Formula  Symmetry  System  Theory  Formation energy with Fermi level at valence band top (charge +1) [eV]  Formation energy with Fermi level at valence band top (charge 0) [eV]  Formation energy with Fermi level at valence band top (charge -1) [eV]
Cd7Te8Zn  F-43m, cubic  substitutional Li impurity at the Cd site, 24g position, fractional coordinates 0.0, 0.25, 0.25, growth environment where the defect forms most readily  r²SCAN+rVV10 with HSE06 band edges  1.21  0.87  0.95